| compound | system | functional | remark | Ga 2p3/2 binding energy (referenced to the vacuum level of the adsorbate-free surface, calibrated to one measured line) [eV] |
|---|---|---|---|---|
| bare, unpassivated (10-10) GaN | surface Ga atom (bonded to 3 N, and to Cl of the adsorbate; 0.2 Å below the adsorbate-free surface's top heavy atom; one of 2 alike) beside reacted SiHCl3 (split into Cl2HSi (on Ga and N) and Cl (on Ga)), surface concentration Γ = 1.01 nm⁻² | HSE06 ΔSCF on r²SCAN+rVV10 geometries | its lab check passed, but had no case like this; its calibration, in a metal, may not carry over; other products may be lower | 1122.00 |
| bare (010) β-Ga₂O₃ | surface Ga atom (bonded to 3 O, and to O of the adsorbate; 0.1 Å below the adsorbate-free surface's top heavy atom; Ga-O 1.81 to 1.87 Å, Ga-adsorbate O 1.89 Å) beside reacted HCOOH (split into CHO2 (on Ga) and H (on O)), surface concentration Γ = 0.73 nm⁻² | HSE06 ΔSCF on r²SCAN+rVV10 geometries | its lab check passed, but had no case like this; the surface is metastable, as it has a lower form; its calibration, in a metal, may not carry over; other products may be lower | 1124.05 |